We ran DFT (r2SCAN) on CaAg2GeSe4 (P-42m) and found that its bulk modulus is 45 GPa.
When TlGe3SbTe5 (Cm) is calculated with hybrid DFT (HSE06), the theoretical band gap is 0.32 eV.
We ran DFT (r2SCAN) on a (013)-oriented surface of HfVMo (Imma, no. 74) and found that its work function is 3.91 eV.
We ran r²SCAN+U on MnSn(PO₄)₂ (P2₁/m, no. 11) and found that its theoretical least direct gap is 2.04 eV.
We ran r²SCAN+D4 on a (102̄)-oriented surface of PtC₈S₄F₁₂ (P2₁/c, no. 14) and found that its surface energy is 0.08 J/m².
When Ta₄NiGa (P4/nbm, no. 125) is calculated with DFT (r2SCAN), the net magnetic moment is 0.00 μB per atom.
We ran DFT (r2SCAN) on GeSiO4 (I-4) and found that its volume is 15.3 Å³ per atom.
When A15 Nb₃Rh is calculated with DFT (r2SCAN), the formation energy is -0.32 eV per atom.
When Heusler Co2MnSi (Fm-3m) is calculated with DFT (r2SCAN), the shear modulus is 129 GPa and the Young's modulus is 328 GPa.
We ran DFT (r2SCAN) on SrMn₂As₂ (P3̄m1, no. 164) and found that its volume is 23.2 Å³ per atom.
We ran r²SCAN+rVV10 on Cd7ZnTe8 (F-43m) and found that its volume is 33.7 Å³ per atom.
We ran DFT (r2SCAN) on the (110) surface of BaSrS2 (P4/mmm) and found that its ionization potential is 4.43 eV.